First-principles data

Formula; Space group; Functional; Result
Cs2NaMoF6; #225; r2SCAN meta-GGA; "density 4.81 g/cm³; energy above competing phases -57 meV/atom; cohesive energy 4.28 eV/atom"
GdOsB2; #62; r2SCAN meta-GGA; volume 12.6 Å³/atom